Calculated properties

According to DFT-r2SCAN, La3PbN in Pm-3m has a logarithmic average phonon frequency ω_log in r2SCAN of 11.4 meV, a clean-limit London penetration depth (r2SCAN) of 62 nm, a r2SCAN superconducting coherence length in the clean limit of 208 nm, a relative width of the superconducting gap distribution on the Fermi surface (r2SCAN functional) of 36 %, an electron–phonon coupling constant times mean square phonon energy in r2SCAN of 181 meV² and a Jd (clean limit) of 13 MA/cm².

At the DFT-r2SCAN level, BaPtSb in P-6m2 shows a logarithmic average phonon frequency ω_log in r2SCAN of 7.5 meV, a clean-limit London penetration depth (r2SCAN) of 59 nm, a r2SCAN superconducting coherence length in the clean limit of 266 nm, a relative width of the superconducting gap distribution on the Fermi surface (r2SCAN functional) of 40 % and an electron–phonon coupling constant times mean square phonon energy in r2SCAN of 56 meV².

At the DFT-r2SCAN level, Ti4ON3 in R-3m shows a logarithmic average phonon frequency ω_log in r2SCAN of 23.6 meV, a defect-free London length λL of 47 nm, a r2SCAN superconducting coherence length in the clean limit of 25 nm, a relative width of the superconducting gap distribution on the Fermi surface (r2SCAN functional) of 62 % and an electron–phonon coupling constant times mean square phonon energy in r2SCAN of 984 meV².

At the DFT-r2SCAN level, La6YTh in Fm-3m shows a logarithmic average phonon frequency ω_log in r2SCAN of 6.1 meV, a clean-limit London penetration depth (r2SCAN) of 108 nm, a r2SCAN superconducting coherence length in the clean limit of 6 nm, a relative width of the superconducting gap distribution on the Fermi surface (r2SCAN functional) of 19 % and an electron–phonon coupling constant times mean square phonon energy in r2SCAN of 113 meV².

According to DFT-r2SCAN, LiPdH in P-6m2 has a logarithmic average phonon frequency ω_log in r2SCAN of 15.8 meV, a clean-limit London penetration depth (r2SCAN) of 43 nm, a r2SCAN superconducting coherence length in the clean limit of 1968 nm and an electron–phonon coupling constant times mean square phonon energy in r2SCAN of 1037 meV².

At the DFT-r2SCAN level, K2AcNb2O7 in I4/mmm shows a logarithmic average phonon frequency ω_log in r2SCAN of 33.6 meV and an electron–phonon coupling constant times mean square phonon energy in r2SCAN of 783 meV².

According to DFT-r2SCAN, Nb6AlTe in Pm-3 has a logarithmic average phonon frequency ω_log in r2SCAN of 18.6 meV, a clean-limit London penetration depth (r2SCAN) of 106 nm, a r2SCAN superconducting coherence length in the clean limit of 4 nm, a relative width of the superconducting gap distribution on the Fermi surface (r2SCAN functional) of 33 % and an electron–phonon coupling constant times mean square phonon energy in r2SCAN of 613 meV².

According to DFT-r2SCAN, rocksalt TiN in Fm-3m has a logarithmic average phonon frequency ω_log in r2SCAN of 33.6 meV, a clean-limit London penetration depth (r2SCAN) of 33 nm, a r2SCAN superconducting coherence length in the clean limit of 49 nm, a relative width of the superconducting gap distribution on the Fermi surface (r2SCAN functional) of 36 % and an electron–phonon coupling constant times mean square phonon energy in r2SCAN of 1271 meV².